Within DFT-r2SCAN, Ti2NbO6 in Cmmm is found to have a maximum magnetic moment on an individual atom of 0.45 μ_B, a μ_0M_s of 0.06 T, an abs((N_↑ − N_↓)/(N_↑ + N_↓)) at EF of 88 % and an energetic preference for ferromagnetism over the lowest-lying alternative ordering of -10 meV per magnetic atom.
Within DFT-r2SCAN, NiFeV4O12 in P-1 (remark: the magnetic order is undecided) is found to have a maximum magnetic moment on an individual atom of 3.27 μ_B, a μ_0M_s of 0.35 T and an energetic preference for ferromagnetism over the lowest-lying alternative ordering of -1 meV per magnetic atom.
Within r2SCAN+rVV10, In24ReAs7Se24 in P1 (remark: the magnetic order is undecided) is found to have a maximum magnetic moment on an individual atom of 1.35 μ_B, a μ_0M_s of 0.01 T and an energetic preference for ferromagnetism over the lowest-lying alternative ordering of -1 meV per magnetic atom.
Ti8ON in P4/mmm was studied in DFT-r2SCAN (remark: the magnetic order is undecided), where its maximum magnetic moment on an individual atom equals 0.44 μ_B, its μ_0M_s equals 0.00 T, its abs((N_↑ − N_↓)/(N_↑ + N_↓)) at EF equals 0.00 % and its energetic preference for ferromagnetism over the lowest-lying alternative ordering equals -3 meV per magnetic atom.
C1 Nb1 Ti1 in P3m1, no. 156 was studied in DFT-r2SCAN, where its maximum magnetic moment on an individual atom equals 0.19 μ_B, its μ_0M_s equals 0.20 T, its abs((N_↑ − N_↓)/(N_↑ + N_↓)) at EF equals 44 % and its energetic preference for ferromagnetism over the lowest-lying alternative ordering equals 9 meV per magnetic atom.
Cu3 P12 Re1 Si8 in P1, no. 1 was studied in DFT-r2SCAN, where its maximum magnetic moment on an individual atom equals 0.24 μ_B, its μ_0M_s equals 0.00 T and its energetic preference for ferromagnetism over the lowest-lying alternative ordering equals -21 meV per magnetic atom.
TiMn2B4 in Immm was studied in DFT-r2SCAN, where its maximum magnetic moment on an individual atom equals 2.35 μ_B, its μ_0M_s equals 0.90 T, its abs((N_↑ − N_↓)/(N_↑ + N_↓)) at EF equals 2 % and its energetic preference for ferromagnetism over the lowest-lying alternative ordering equals 24 meV per magnetic atom.
Co7 Fe1 in Im-3m, no. 229 was studied in r2SCAN+rVV10, where its maximum magnetic moment on an individual atom equals 2.99 μ_B, its μ_0M_s equals 2.17 T, its abs((N_↑ − N_↓)/(N_↑ + N_↓)) at EF equals 69 % and its energetic preference for ferromagnetism over the lowest-lying alternative ordering equals 189 meV per magnetic atom.
Within r2SCAN+U, Bi1 Dy2 Fe1 O7 in Imma, no. 74 (remark: 4f moments left out) is found to have a maximum magnetic moment on an individual atom of 3.99 μ_B, a μ_0M_s of 0.00 T and an energetic preference for ferromagnetism over the lowest-lying alternative ordering of -71 meV per magnetic atom.
Within DFT-r2SCAN, Ni3 Si2 Th1 in C2/m, no. 12 (remark: the magnetic order is undecided) is found to have a maximum magnetic moment on an individual atom of 0.26 μ_B, a μ_0M_s of 0.00 T, an abs((N_↑ − N_↓)/(N_↑ + N_↓)) at EF of 0.00 % and an energetic preference for ferromagnetism over the lowest-lying alternative ordering of -3 meV per magnetic atom.
Within DFT-r2SCAN, Al11 Mn4 in P-1, no. 2 is found to have a maximum magnetic moment on an individual atom of 2.62 μ_B, a μ_0M_s of 0.12 T and an abs((N_↑ − N_↓)/(N_↑ + N_↓)) at EF of 10 %.
Within r2SCAN+rVV10, Gd1 In1 Ir1 in P-62m, no. 189 is found to have a maximum magnetic moment on an individual atom of 7.08 μ_B, a μ_0M_s of 0.00 T, an abs((N_↑ − N_↓)/(N_↑ + N_↓)) at EF of 0.00 % and an energetic preference for ferromagnetism over the lowest-lying alternative ordering of -5 meV per magnetic atom.